Computed values

orthorhombic Pb2InYO7 [No. 74] | GGA-PBEsol (remark: doubtful: the gap is so narrow that the bands may be inverted) | directionally averaged hole effective mass (harmonic mean) 0.972 m_e
HfRh2Cu [P4/mmm] | mBEEF | N(E) within ~0.2 eV of EF 0.824 states/eV per atom | average electron speed at the Fermi level 2.975 10⁵ m/s
monoclinic Co8AgNiPt2 [No. 10], uniaxial strain ε = +2% along [010] | PET-OMat-S (machine-learned potential) | mean atomic volume 12.4 Å³ per atom
orthorhombic MoTiAs2 [No. 26], uniaxial strain ε = -2% along [001] | WC | computed energy band gap 0.00 eV
triclinic C8H6I4 [No. 2] | DFT-LDA | mean atomic volume 15.6 Å³ per atom
delafossite CuYO2 [No. 166], -2.4% (10-10) biaxial strain | GGA-PBEsol | strain energy Es 15.71 meV atom⁻¹ | mean in-plane normal stress in the tension-positive convention -6.793 GPa
trigonal MnZrTe4 [No. 164], cell parameters taken from TiMnTe4 | r²SCAN+rVV10 | ⟨dNN⟩ 2.783 Å | ⟨dNN⟩ (Zr site, 6-fold coordination) 2.879 Å
triclinic ordered Mg0.5Zn0.5S [No. 1], Cm atomic arrangement | PET-OMAD-S (machine-learned potential) | mean atomic volume 20.8 Å³ per atom
trigonal Pt4NbS6Se4 [No. 156], uniaxial strain ε = +1.6% along [11-20] | r²SCAN+rVV10 | average transverse strain -0.726 %
HgMg2S3 [P3m1] | r²SCAN+rVV10 | computed energy band gap 1.49 eV
tetragonal Fe2MnNb3 [No. 123] | GGA-PBEsol | spin polarisation in the vicinity of the Fermi level 49.40 % | Voigt–Reuss–Hill shear modulus 71.06 GPa | VRH-averaged elastic modulus E 192.9 GPa | single-crystal elastic constant C11 356.4 GPa | single-crystal elastic constant C12 155.3 GPa | single-crystal elastic constant C13 168.3 GPa
pyrochlore Sc2Si2O7 [No. 227] | revTPSS | computed lowest direct bandgap 4.056 eV
hexagonal TiS [No. 187], under biaxial strain of +2.4% in the (11-20) plane, other dimensions fixed | r²SCAN | N(E) within ~0.2 eV of EF 0.165 states/eV per atom | average electron speed at the Fermi level 2.333 10⁵ m/s | strain energy Es 18.37 meV atom⁻¹ | mean in-plane normal stress in the tension-positive convention 8.227 GPa
orthorhombic HfO2 [No. 60], uniaxial strain ε = -1.5% along [001] | evGW@r²SCAN | computed lowest direct bandgap 7.367 eV; vs experiment: unstrained HfO2 (phase not stated): smallest direct gap 5.9 eV
Si2N2O [Cmc21] | r²SCAN | conduction-band effective mass 0.46 m_e
Ti2FePt9 [P4/mmm] | GGA-PBEsol (remark: not the ground state) | net magnetic moment μ 0.40 Bohr magnetons per atom